crystal & space group & case & theory & remark & substitution energy [eV] \\
\hline
Al$_{4}$Ga$_{3}$ZnSr$_{2}$ & P$\bar{4}$m2, no. 115 & substitutional mercury on the gallium site ($\mathrm{Hg_{Ga}}$) (4-fold site), substituted fraction x = 1/12 & HSE06 hybrid DFT & - & 0.21 \\
α-Zn3P2 & P42/nmc & Se substituting for Zn (site 3 of 3), 1 in 24 & DFT-LDA & doubtful: it includes the strain energy of another functional's geometry & 1.18 \\
AlMoB$_{4}$ & Immm, no. 71 & substitutional fluorine on the boron site ($\mathrm{F_{B}}$), substituted fraction x = 1/16 & PET-MAD-S 1.6 (machine-learned potential) & - & 0.04 \\
Li2MgIr & P-43m & Cd substituting for Mg (next to 4 Ir, 4 Li and 6 Mg), 1 in 8 & r2SCAN-L & doubtful: it includes the strain energy of another functional's geometry & 0.58 \\
CdPb$_{3}$SSe$_{3}$ & P1, no. 1 & substitutional copper on the cadmium site ($\mathrm{Cu_{Cd}}$), substituted fraction x = 1/4 & rev-vdW-DF2 & doubtful: it includes the strain energy of another functional's geometry & 1.69 \\
VMoS$_{3}$Te & P$\bar{6}$m2, no. 187 & substitutional rhenium on the molybdenum site ($\mathrm{Re_{Mo}}$) (next to 6 S), substituted fraction x = 1/6 & DFT (PBEsol) & doubtful: it includes the strain energy of another functional's geometry & 1.20 \\
CsAcS2 & R-3m & As substituting for S, 1 in 14 & HSE06 hybrid DFT & - & 3.24 \\
BaAg2SnSe3Te & P1 & Cd substituting for Ag (site 1 of 2), 1 in 8 & DFT (PBEsol) & - & 0.05 \\